Q: What does PBE0 give for trigonal Ge2 Sc2 Se5 [P-3m1]?
A: The calculated direct band gap is 1.919 eV.

Task: estimate the HSE06@PBE result for cubic aluminium fluoride (AlF₃) [Pm-3m].
Answer: calculated direct band gap 10.92 eV
Measurements on AlF3 (R-3c) find a band gap of 11.0 eV (approximate value).

Task: estimate the DFT (LDA) result for cubic sodium fluoride (NaF) [Fm-3m] (lattice parameters set to AgF values).
Answer: calculated direct band gap 5.472 eV
Measurements on unstrained NaF (Fm-3m) find a band gap of 11.5 eV.

Task: estimate the HSE06@PBE result for cubic lithium iodide (LiI) [Fm-3m] (at 1 GPa).
Answer: calculated direct band gap 5.430 eV
Measurements on LiI (NaCl structure, Fm-3m) at ambient pressure find a band gap of 6.1 eV.